First-principles data

Calculations on PdBaGe3 (No. 107) with r²SCAN yield a bulk elastic modulus of 75 GPa. With r²SCAN, we obtain for Ga2Tb (No. 191) a principal component of the electric field gradient at the gallium site of 0.58 ×10²¹ V/m², an asymmetry parameter of the electric field gradient at Ga of 0.00, an absolute value of the nuclear quadrupole coupling constant of gallium of 2.39 MHz and a maximum gallium nuclear quadrupole resonance (NQR) frequency of 1.19 MHz. Calculations on SrGa2Si2O8 (P21/c) with r²SCAN yield a single-crystal elastic constant C11 of 130 GPa, a single-crystal elastic constant C12 of 52.4 GPa, a single-crystal elastic constant C13 of 60.9 GPa, a single-crystal elastic constant C22 of 139 GPa, a single-crystal elastic constant C23 of 53.8 GPa and a single-crystal elastic constant C33 of 94.6 GPa. With HSE, we obtain for TlPuS2 (R-3m) a computed smallest direct band-gap energy E_g,dir of 2.63 eV.